First-principles data

A-La$_{2}$O$_{3}$, H interstitial defect adjacent to a Ge-for-La substitution, charge +1, spin 1/2, about Cs symmetry, nucleus: La with 7 O at 2.34 to 2.68 Å, 3.46 Å from the atom with the most spin, mean of 2 alike / HSE06 (remark: this charge is never the stable one; the isotropic part lacks core polarization) / ¹³⁹La A-tensor principal component (smallest in magnitude): 15.6 MHz / ¹³⁹La A-tensor principal component (intermediate in magnitude): 16.0 MHz / ¹³⁹La A-tensor principal component (largest in magnitude): 18.4 MHz
monoclinic ZrO$_{2}$ (P2$_{1}$/c), N-for-O substitution adjacent to a La-for-Zr substitution, charge +1, spin 1/2, on the O site with 3 Zr at a mean 2.09 Å, about C1 symmetry, nucleus: La with 6 O at 2.24 to 2.44 Å and 1 N at 2.94 Å, part of the defect, 2.94 Å from the atom with the most spin / HSE06 (remark: the isotropic part lacks core polarization) / ¹³⁹La A-tensor principal component (smallest in magnitude): 0.40 MHz / ¹³⁹La A-tensor principal component (intermediate in magnitude): -2.08 MHz / ¹³⁹La A-tensor principal component (largest in magnitude): -3.75 MHz